{"compound": "Li3BeF5", "space_group": "P4/nmm", "method": "DFT (r2SCAN)", "volume [Å3/atom]": 9.2}
{"compound": "Tl2Ca4O5", "space_group": "P-3m1, no. 164", "method": "r²SCAN+rVV10", "calculated band gap [eV]": 2.18}
{"compound": "CsNa2BSe3", "space_group": "Pmmn", "method": "diffusion Monte Carlo on cohesion (with LDA's fixed nodes)", "DMC atomization energy per atom [eV per atom]": 3.43}
{"compound": "Li3Pb", "space_group": "Fm-3m, no. 225", "method": "DFT (r2SCAN)", "formation energy from the elements [eV per atom]": -0.39}
{"compound": "MgV2N4", "space_group": "P-3m1, no. 164", "method": "r²SCAN+rVV10", "total magnetic moment per atom [μB per atom]": 0.00}
{"compound": "inverse perovskite Ba3PbN", "method": "DFT-PBE", "formation energy from the elements [eV per atom]": -0.49}
{"compound": "Fe2O(AsO4)", "space_group": "Cc, no. 9", "method": "DFT-PBEsol", "maximum on-site magnetic moment [μ_B]": 3.33, "magnetization [T]": 0.00, "energy gain of the FM state over the most stable alternative spin configuration [meV per magnetic atom]": -158}
{"compound": "PaO2Cl", "space_group": "P-3m1, no. 164", "method": "DFT (r2SCAN)", "crystallographic density Dx [g/cm³]": 7.38, "signed distance to the hull of all other phases (positive above) [meV/atom]": -12, "atomisation energy per atom [eV per atom]": 6.69}
{"compound": "Mn3Al2B3O12", "space_group": "Ia-3d, no. 230", "method": "r²SCAN+U", "calculated band gap [eV]": 0.55}
{"compound": "Cs2ThUSe6", "space_group": "Fm-3m", "method": "hybrid DFT (HSE06)", "calculated minimum direct band gap [eV]": 1.31}
{"compound": "LaHSe", "space_group": "Pnma, no. 62", "method": "DFT-PBE", "crystallographic density Dx [g/cm³]": 6.12, "atomisation energy per atom [eV per atom]": 4.49}
{"compound": "BeSc2CS2", "space_group": "R3m", "method": "r²SCAN+rVV10", "crystallographic density Dx [g/cm³]": 3.19, "atomisation energy per atom [eV per atom]": 5.71}
{"compound": "NpTeSe", "space_group": "Immm, no. 71", "method": "r²SCAN+rVV10", "maximum on-site magnetic moment [μ_B]": 3.62, "abs(P(EF)) [%]": 87}
{"compound": "Gd3LuAs4", "space_group": "Pm-3m", "method": "DFT (r2SCAN)", "volume [Å3/atom]": 24.9}
{"compound": "Mn3RhAl4", "space_group": "P4/mmm, no. 123", "method": "DFT (r2SCAN)", "remark": "the magnetic order is undecided", "maximum on-site magnetic moment [μ_B]": 3.25, "magnetization [T]": 0.27, "abs(P(EF)) [%]": 1, "energy gain of the FM state over the most stable alternative spin configuration [meV per magnetic atom]": -45}
{"compound": "CsBaLaWO6", "space_group": "R3, no. 146", "method": "hybrid DFT (HSE06)", "calculated minimum direct band gap [eV]": 4.00}